Q: What does HSE06 give for rhombohedral ordered GeTe0.75S0.25 (space group No. 160) (remark: doubtful: it includes the strain energy of another functional's geometry)?
A: The alloy formation enthalpy from the R3m parent compounds GeTe and GeS is 11.85 meV/atom.